Formula  System  Theory  Remark  Result
gaseous RhI(CO)2  name: dicarbonyliodorhodium  B2GP-PLYP-D3(BJ)//ωB97X-D3(BJ)  not checked against measurements; probably a little low, as the bonds to iodine come out too short  vertical electron affinity 2.04 eV; anion vertical detachment energy 3.00 eV
gaseous CuBr2  name: copper dibromide  CCSD(T)//ωB97X-D3(BJ)  not checked against measurements  vertical electron affinity 4.37 eV; adiabatic electron affinity 4.40 eV; anion vertical detachment energy 4.55 eV
gaseous Rh(C2H4)(CO)  name: carbonyl(ethylene)rhodium  ωB97M-V//ωB97X-D3(BJ)  not checked against measurements; unsure, as CCSD(T) disagrees  vertical electron affinity 1.17 eV; adiabatic electron affinity 1.37 eV
gaseous WOS  name: oxosulfidotungsten  B2GP-PLYP-D3(BJ)//ωB97X-D3(BJ)  not checked against measurements; a ground state's spin is unsure  vertical electron affinity 2.00 eV; adiabatic electron affinity 2.07 eV
gaseous AlF3  name: aluminium trifluoride  r2SCAN-D4//ωB97X-D3(BJ)  not checked against measurements  vertical electron affinity 0.29 eV; adiabatic electron affinity 1.07 eV; anion vertical detachment energy 2.21 eV
gaseous Co(EtCp)  name: (ethylcyclopentadienyl)cobalt  B2GP-PLYP-D3(BJ)//ωB97X-D3(BJ)  not checked against measurements  vertical electron affinity 0.74 eV; adiabatic electron affinity 0.78 eV; anion vertical detachment energy 0.83 eV
gaseous CClBr3  name: tribromochloromethane  B2GP-PLYP-D3(BJ)//ωB97X-D3(BJ)  not checked against measurements  vertical electron affinity 0.58 eV; adiabatic electron affinity 1.49 eV; anion vertical detachment energy 2.78 eV
gaseous HfI(NMe2)2  name: bis(dimethylamido)iodohafnium  PBE0-D3(BJ)//ωB97X-D3(BJ)  not checked against measurements; probably a little low, as the bonds to iodine come out too short  vertical electron affinity 0.32 eV; anion vertical detachment energy 0.55 eV